Calculations on neutral Co on the Si site in GdCo₂Si₂ in I4/mmm (pure-element reservoirs, 40-atom supercell) with r2SCAN (remark: doubtful) yield a ΔEf of 2.67 eV. Calculations on the (0 0 1) face of Au₂Al in Pnma (4.4 Å thick film) with HSE06 (remark: doubtful) yield an average DOS within approximately ±0.2 eV of the Fermi level of 0.409 states/eV per atom.